Calculated properties

Calculations on a stack of amorphous SiO2 between Pt(111) electrodes (interface 1) with DFT (r2SCAN) (remark: one small model of the interface) yield an interfacial Pt–O bond density between electrode and oxide of 4.0 per nm², a mean length of Pt-O bonds joining the electrode to the oxide of 2.17 angstrom, an interfacial Pt–Si bond density between electrode and oxide of 2.0 per nm² and a mean length of Pt-Si bonds joining the electrode to the oxide of 2.31 angstrom.